Calculated properties

[r2SCAN + transition-state theory with a kT/h prefactor] Si dangling bond with mixed back-bonding (two O, one Si) near SiO₂-covered Si(111), 1.4 Å into the amorphous SiO2 from interface 1, total charge 0, reaction: Si-H + HF → Si-F + H2 (remark: one path at one site in one model; the products have a lower arrangement; not checked against measurements): decadic logarithm of the ZPVE-corrected rate constant of the reverse reaction in s⁻¹ at 125 °C = -12.1, decadic logarithm of the ZPVE-corrected rate constant of the reverse reaction in s⁻¹ at 400 °C = -1.6